DFT results

We ran r2SCAN+U+rVV10 on the rubidium lithium manganese chloride RbLi₂MnCl₆ in No. 1 and found that its mean Bader effective charge Q_B of Rb is 0.87 e, its mean Bader effective charge Q_B of Li is 0.91 e, its mean Bader effective charge Q_B of Mn is 1.61 e and its mean Bader effective charge Q_B of Cl is -0.72 e.
We ran r2SCAN+U on the sodium magnesium cobalt fluoride NaMgCo₂F₈ in No. 65 and found that its mean Bader effective charge Q_B of Na is 0.90 e, its mean Bader effective charge Q_B of Mg is 1.80 e, its mean Bader effective charge Q_B of Co is 1.80 e and its mean Bader effective charge Q_B of F is -0.79 e.
We ran r2SCAN on CsTeF₅ in No. 62 and found that its mean Bader effective charge Q_B of Cs is 0.95 e, its mean Bader effective charge Q_B of Te is 2.76 e and its mean Bader effective charge Q_B of F is -0.74 e.
When Sc₂CrSbO₈ in No. 65 is calculated with r2SCAN+U, the mean Bader effective charge Q_B of Sc is 2.14 e, the mean Bader effective charge Q_B of Cr is 2.24 e, the mean Bader effective charge Q_B of Sb is 3.08 e and the mean Bader effective charge Q_B of O is -1.20 e.
We ran r2SCAN+rVV10 on CsLiThBr6 in P-31c and found that its mean Bader effective charge Q_B of Cs is 0.88 e, its mean Bader effective charge Q_B of Li is 0.91 e, its mean Bader effective charge Q_B of Th is 2.47 e and its mean Bader effective charge Q_B of Br is -0.71 e.
We ran r2SCAN on Mg₆ZnIn₂ intermetallic in No. 136 and found that its mean Bader effective charge Q_B of Mg is 1.16 e, its mean Bader effective charge Q_B of Zn is -1.56 e and its mean Bader effective charge Q_B of In is -2.69 e.
When the lanthanum zinc arsenide LaZn₃As₃ in No. 194 is calculated with r2SCAN, the mean Bader effective charge Q_B of La is 1.64 e, the mean Bader effective charge Q_B of Zn is 0.58 e and the mean Bader effective charge Q_B of As is -1.13 e.
We ran r2SCAN on Mg₂TaPd₉ intermetallic in No. 123 and found that its mean Bader effective charge Q_B of Mg is 1.61 e, its mean Bader effective charge Q_B of Ta is 1.66 e and its mean Bader effective charge Q_B of Pd is -0.54 e.